We ran r2SCAN+U on Ca₂Co(SO₃)₃ (P-1, no. 2) and found that its D_calc is 3.17 g/cm³ and its decomposition energy ΔE_d (compound minus competing phases) is 158 meV/atom. When La₃Si₂O (C2/c, no. 15) is calculated with DFT (r2SCAN), the D_calc is 5.35 g/cm³, the decomposition energy ΔE_d (compound minus competing phases) is 84 meV/atom, the energy of cohesion is 5.50 eV/atom and the total density of states (TDOS) at E_F is 0.55 per eV per atom. We ran DFT (r2SCAN) on B2 GdAu and found that its D_calc is 12.40 g/cm³, its decomposition energy ΔE_d (compound minus competing phases) is 38 meV/atom, its energy of cohesion is 4.57 eV/atom and its total density of states (TDOS) at E_F is 0.53 per eV per atom. Measurements on Sr2SiO4 (phase not stated) find a density of 4.5 g/cm³. We ran DFT (r2SCAN) on monoclinic Sr₂SiO₄ and found that its D_calc is 4.54 g/cm³, its decomposition energy ΔE_d (compound minus competing phases) is -59 meV/atom and its energy of cohesion is 6.08 eV/atom.